According to ωB97M(2)//PBE0-D3(BJ), the gas-phase reaction Sc(MeCp)3 → ScH(MeCp)2 + cyclo[C(CH2)CHCHCHCH] (remark: not checked against measurements) has an enthalpy of reaction at 298 K of 234.5 kJ/mol. At the a collision-limit estimate on CCSD(T)//PBE0-D3(BJ) level, the gas-phase reaction [Li(OtBu)]2 → 2 Li(OtBu) (remark: not checked against measurements) shows an upper bound on log10(k∞/s⁻¹) at 200 °C of -9.3, an upper bound on log10(k∞/s⁻¹) at 300 °C of -4.6 and an upper bound on log10(k∞/s⁻¹) at 400 °C of -1.3. According to PBEsol + transition-state theory with r2SCAN vibrations, Al₂Ca (space group Fd-3m) (exactly stoichiometric) (remark: the same calculation in r2SCAN missed its lab check on diffusion in compounds; a lower path may exist) has a diffusion activation energy Q of Ca for net transport, not tracer diffusion, at 300 °C of 2.34 eV, a log10 of the mass-transport (non-tracer) diffusion coefficient of Ca in cm²/s at 100 °C of -33.4, a log10 of the mass-transport (non-tracer) diffusion coefficient of Ca in cm²/s at 300 °C of -22.4 and a log10 of the mass-transport (non-tracer) diffusion coefficient of Ca in cm²/s at 400 °C of -19.4. At the r2SCAN-D4//ωB97X-D3(BJ) level, the gas-phase dissociation Si(CH2tBu)(OMe)3 → Si(OMe)3 + CH2tBu (remark: not checked against measurements) shows a bond strength (BDE, 0 K) of 3.66 eV. According to transition-state theory on optB88-vdW//r2SCAN+rVV10, the reaction MoO2Cl2 → MoO2Cl* + Cl* at a full inhibitor layer of ethanethiol (bound by EtSH → C2H5S* + ½ H2; 5.9 per nm²), less one molecule per cell, on clean Mo(110) (in-plane cell area 1.54 nm², pressure of the gas 10 Pa) (remark: not checked against measurements; from a constrained structure, not a true saddle; the rate leaves out the wait in a deeper state, so may be far too fast; the top may be a constrained point on the way into the layer; with estimated vibrations) has a log10 of the backward rate constant (s⁻¹) at 400 °C of -3.9 and a lg of the reactive collision probability at the surface at 400 °C of 0.0. At the r2SCAN-D4//PBE0-D3(BJ) level, the gas-phase reaction TiCl4 → TiCl3 + Cl shows an enthalpy of reaction at 298 K of 404.5 kJ/mol. According to r2SCAN with semicore states, an In atom (bonded to 6 O at 2.09 to 2.47 Å) in non-crystalline In-Ga oxide of metal composition In:Ga = 2:1 (pristine structure from quench run 1) (remark: such values missed their lab check, which had only other elements; a learned potential made the glass) has a ¹¹⁵In quadrupolar coupling constant C_Q of -260 MHz. At the RPBE//rev-vdW-DF2 level, C2H4 adsorbed on Pt(111) (remark: the same calculation in rev-vdW-DF2 missed its lab check) shows an adsorption energy (negative values indicate binding) of -0.72 eV and a formation energy referenced to gas-phase CH₄ and H₂ of 1.71 eV.